DFT results

When tetragonal MgV2Ru3 (P4/mmm) is calculated with r²SCAN, the ρ × λ (worst axis) is 120 ×10⁻¹⁶ Ω m².
We ran r²SCAN on SrRh (Cmcm) and found that its ρ × λ (worst axis) is 41.0 ×10⁻¹⁶ Ω m².
We ran r²SCAN on rhombohedral Ti5In2C3 (R-3m) and found that its ρ × λ (worst axis) is 121 ×10⁻¹⁶ Ω m².
When orthorhombic FeCoNiPt (Pmmm) is calculated with r²SCAN, the ρ × λ (worst axis) is 10.9 ×10⁻¹⁶ Ω m² and the transport spin polarisation is 56 %.